compound & symmetry & case & functional & remark & result & experimental value \\
\hline
C14 TaCr2 & - & - & BLYP & - & density of states within about 0.4 eV of the Fermi level 1.051 states/eV per atom & - \\
AgIn2Sn2 & I4/mmm & - & PBEsol & - & density of states within about 0.2 eV of the Fermi level 0.412 states/eV per atom & - \\
2H-CuAlO2 & P63/mmc & - & HSEsol & - & computed band gap 3.70 eV & - \\
delta1-molybdenum mononitride & - & - & PBEsol & - & lattice constant a 2.846 Å; lattice constant c 2.827 Å; density 9.208 g/cm³; mean distance to the nearest neighbour 2.167 Å; shortest distance from N to its first shell of neighbours 2.167 Å; longest distance from N to its first shell of neighbours 2.167 Å & a = 2.87, c = 2.81 Å (Bh); MoN (phase not stated): density = 9180 kg/m³ \\
Ru2NbVN4 & Cm & +1.2% biaxial strain in the (001) plane & r2SCAN & - & density of states within about 0.2 eV of the Fermi level 0.506 states/eV per atom; energy relative to the unstrained cell 3.830 meV/atom; mean in-plane stress, positive in tension 5.020 GPa & - \\
MnFe & P4/mmm & -1.5% biaxial strain in the (100) plane & LDA & doubtful & volume 9.7 Å³/atom & - \\
MgTl2C2 & P-3m1 & - & PBE & - & density 8.668 g/cm³; mean distance to the nearest neighbour 2.390 Å; lattice constant a 3.711 Å; mean distance from the Tl site to its 4 nearest neighbours 2.555 Å & - \\
CdB2HfO6 & R-3 & +2.4% biaxial strain in the (0001) plane & HSE06@PBE & - & computed band gap 5.46 eV & - \\